1. Ga dangling bond (backed by three N) after O addition, near the interface of SiO2 on the polar faces of GaN, 0.7 Å into the GaN from its (0001) gallium-face interface with SiO2 (interface 1): HISS (remark: one site in one model; shallow levels aren't counted; a lower structure may be missing; the passivant also bonds to other atoms) stable charge with the Fermi level at the VBM of GaN 1 e, stable charge with the Fermi level at the CBM of GaN -1 e